Computed values

Q: What does r2SCAN+rVV10, harmonic give for ordered Mg0.25Zn0.75Se in I-42m (element: Mg)?
A: The r2SCAN rms vibrational amplitude of Mg per Cartesian direction at 298 K is 0.116 Å.

Task: estimate the r2SCAN+rVV10, harmonic result for MgBe4Se4S in R3m (element: Mg).
Answer: r2SCAN rms vibrational amplitude of Mg per Cartesian direction at 298 K 0.103 Å